1. monoclinic HfO<sub>2</sub>, N<sub>i</sub>-Ta<sub>Hf</sub> complex, minimum-energy configuration at every charge state: HSE06 hybrid DFT (remark: the pair may not be bound; not checked against measurements) min eig(P<sub>ij</sub>), elastic dipole tensor, q = +2, E<sub>F</sub> − E<sub>VBM</sub> = 0 (positive for expansion) -7.9 eV, intermediate principal value of the elastic dipole tensor (positive = expansive) for charge state +2, Fermi level at the VBM 3.0 eV, highest principal component of the elastic dipole tensor, P<sub>max</sub> (charge state +2, Fermi level at the valence band maximum, positive for expansion of the host) 5.1 eV